Simulation summary

tetragonal SrPt2ZnIn [No. 119], neutral point defect V_Pt, vs. pure elements, 25 atoms/cell
functional: PET-MAD-S 1.6 (machine-learned potential)
formation enthalpy: 1.8 eV

trigonal Ta2NbWCo8 [No. 156], neutral point defect V_Ta (next to 12 Co, 3 Ta and 1 W), vs. pure elements, 36 atoms/cell
functional: GGA-PBEsol
formation enthalpy: 3.1 eV

BaSn2O3 [Pnna], neutral Sn interstitial, 24-atom cell, from the pure elements
functional: MACE-MPA-0 (machine-learned potential)
formation enthalpy: 2.2 eV

trigonal SrMoF6 [No. 149], neutral point defect F_i, vs. pure elements, 24 atoms/cell
functional: r2SCAN+D3(BJ)-ATM
formation enthalpy: -3.0 eV